Simulation summary

When CaCoRuGe2 (I-4m2) (+0.8% uniaxial strain along [001]) is calculated with DFT-r2SCAN, the ⟨ε⊥⟩ is -0.210 %. We ran DFT-PBEsol on the Dy-Cu-Ga compound Dy2CuGa (P4/mmm, no. 123) ([001] axis strained uniaxially by -2.25%) (remark: not the ground state) and found that its ⟨ε⊥⟩ is 0.837 %. We ran DFT-r2SCAN on the palladium bismuth arsenide Pd6BiAs (R-3m, no. 166) ([0001] axis strained uniaxially by -0.75%) and found that its ⟨ε⊥⟩ is 0.229 %. When Y4HfRh5 (P4/mmm) (+1.5% uniaxial strain along [001]) is calculated with DFT-r2SCAN, the ⟨ε⊥⟩ is -0.405 %.